First-principles data

## perovskite-phase SrTiO₃ with Ba occupying 1 of the Sr sites in 4 formula units, (001) film clamped to the lattice of SrRuO3, space group Pm, pseudocubic axes a ≤ b
PBEsol results
remark: not checked against measurements; for one orientation of the dopants
unit-cell dimension a: 3.900 Å
b: 3.900 Å
cell length c: 3.940 Å
Vf.u.: 59.94 Å^3
average M–X–M angle between connected octahedra: 175.3 degrees
max(abs(α − 90°), abs(β − 90°), abs(γ − 90°)): 0.1 degrees

## SiGe (space group F-43m) doped with 3.7×10²⁰ cm⁻³ Sb occupying 1.56% of the Si sublattice, periodically doped ordered alloy, neutral impurities, r2SCAN cell parameters from before doping
r2SCAN results
remark: the same calculation in HSE06 missed its lab check
relative SOC correction to m_opt for the undoped host with rigid bands at the same electron concentration n: 0.0 %

## a-InGaO (In:Ga = 3:1), Ga atom (bonded to 5 O at 1.82 to 2.06 Å), pristine structure from quench run 2
r2SCAN with semicore states results
remark: such values missed their lab check; a learned potential made the glass
⁷¹Ga NMR quadrupolar coupling parameter C_Q: -18.6 MHz

## bare Ru(0001) slab, surface Ru atom (bonded to 9 Ru, and to Cl and W of the adsorbate; 0.1 Å above the adsorbate-free surface's top heavy atom; one of 2 alike) beside the adsorbed product of the step WCl4* → WCl3* + Cl* (earlier: WCl5 dissociates at its bond to Cl), adsorbed at an areal density of 0.99/nm²
r2SCAN ΔSCF on r2SCAN+rVV10 geometries results
remark: its lab check passed, but had no case like this; the product may have lower forms
binding energy of the Ru 3d5/2 photoemission line (zero at the Fermi level, calibrated using one measured line): 279.69 eV
Ru 3d5/2 chemical shift referenced to the substrate's own Ru 3d5/2 line: -0.31 eV
initial-state contribution to the Ru 3d5/2 core-level shift relative to the substrate peak: -0.25 eV
final-state relaxation term in BE(Ru 3d5/2) − BE(substrate Ru 3d5/2): -0.06 eV

## amorphous In-Ga-Zn oxide (In:Ga:Zn = 2:1:1), O atom (neighbours Ga at 2.03 Å (which has 5 O), In at 2.03 Å (4 O), In at 2.27 Å (5 O), In at 2.28 Å (5 O); 2.56 Å from the defect) at an O vacancy holding one H (charge +1; as H on metal; the missing O was bonded to 4 In; nearest metals In at 2.0 Å, In at 2.3 Å, In at 2.5 Å, In at 2.7 Å and In at 3.6 Å)
r2SCAN ΔSCF results
remark: not checked against measurements; a learned potential made the glass; without the cell's charged background, about 0.2 eV higher per unit of positive charge
O 1s core-level binding energy shift relative to the O average in the defect-free film: 0.54 eV

## AlMe2Cl adsorbed on bare bixbyite In2O3(111), coverage 0.56 per nm², intact
r2SCAN+rVV10 results
min. d(Cl–In), adsorbate Cl to surface In: 2.70 Å
min. d(Al–O), adsorbate Al to surface O: 1.80 Å
largest-magnitude change in Al-Cl bond length on adsorption (signed): 0.332 Å
largest-magnitude change in Al-C bond length on adsorption (signed): 0.012 Å

## 4H-carborundum (P6₃mc), Ru hopping between interstitial positions, path: the lowest for long-range travel within one plane, charge 0
r2SCAN results
remark: a rival form or path lies close; not checked against measurements
migration barrier at a hydrostatic volumetric strain of -1.5%: 1.694 eV
migration barrier at a hydrostatic volumetric strain of +1.5%: 1.519 eV
hopping barrier for (001) biaxial strain of +2%: 1.031 eV
migration energy at -1% strain under uniaxial stress along [100], most favorable orientation: 1.566 eV
migration energy at +1% strain under uniaxial stress along [100], most favorable orientation: 1.409 eV

## second transition state for Si-N bond cleavage in the silicon nitride cluster model SiF₃-NHSi(OH)₃ by HF in water, 3 further explicit waters, etchant at 1 mol/L, associative path; at this point: H transfer
ωB97M-V/SMD//B3LYP-D4 results
Si(central)–N(leaving) Wiberg index: 0.62
q_IAO(central Si): 2.04 e
charge of the departing N atom in the intrinsic atomic orbital basis: -1.11 e

## Si substituting for Co at the coincidence interface of Si-terminated CoSi2(111) with Ru(0001), one antisite atom per 0.86 nm², matched at 7:13 surface cells, rotated by 5.2°, Ru strained by 2% and 2%
r2SCAN results
remark: this method missed its lab check; an idealized interface, with no sites tried inside the Ru; the conductor would break within itself first
Rice–Wang change in the work of separation per antisite atom on the CoSi₂ fracture surface (negative if embrittling): -0.48 eV
ΔW_sep, antisite on the CoSi₂ fracture surface, per unit area: -0.09 J/m^2

## rhombohedral ordered PbZr₀.₅Ti₀.₅O₃ (R3m), Mo_Pb center, substitutional site 3a, coordination number 9 with O ligands, mean bond length at the site 2.77 Å
r2SCAN with HSE06 band edges results
remark: a lower state may be missing
max. stable charge state q: 4 e

## gas-phase reaction between WO₂Cl₂ and CH₃OH yielding the addition product WO(CH₃O)(OH)Cl₂
PBE0-D3(BJ)//ωB97X-D3(BJ) results
remark: not checked against measurements
298 K reaction enthalpy: -69.9 kJ mol⁻¹

## isolated neutral S–Cr atom pair, lowest electronic state found, classical scattering, repulsive part of the potential, vs. center-of-mass energy
scalar-relativistic CCSD(T) results
remark: not checked against measurements
momentum-transport cross section for collisions at 100 eV: 3.07 Å²
momentum-transport cross section for collisions at 300 eV: 1.84 Å²
momentum-transport cross section for collisions at 1000 eV: 0.895 Å²
momentum-transport cross section for collisions at 3000 eV: 0.405 Å²

## the gas-phase reaction ZrCl(NH2)3 → ZrCl(NH2)2 + NH2
a collision-limit estimate on CCSD(T)//PBE0-D3(BJ) results
remark: not checked against measurements
upper bound on log10(k∞/s⁻¹) at 200 °C: -27.4
upper bound on log10(k∞/s⁻¹) at 300 °C: -19.5
upper bound on log10(k∞/s⁻¹) at 400 °C: -13.9

## HfF₄(100) with one added HfF₄ unit, reaction Hf* + F* + HCOOH(g) → Hf(HCOO)* + HF(g) at the added Hf atom (originally bonded to 6 F), surface area of 1.52 nm² per cell
rev-vdW-DF2//r2SCAN+rVV10 results
remark: not checked against measurements
reaction energy of ligand uptake: -0.34 eV

## electron-induced heterolytic cleavage WCl₆ → WCl₅⁺ + Cl⁻ in the gas phase
ωB97M-V//ωB97X-D3(BJ) results
remark: not checked against measurements
minimum energy thermochemically required for the reaction at 0 K: 7.10 eV

## zircon (ZrSiO₄), Naᵢ center, Δμi = 0 for all elements, relative to the elemental phases
r2SCAN with HSE06 band edges results
remark: a lower state may be missing; not checked against measurements
defect formation enthalpy with the Fermi energy at midgap: 0.90 eV
lowest-formation-energy charge state at midgap: 1 e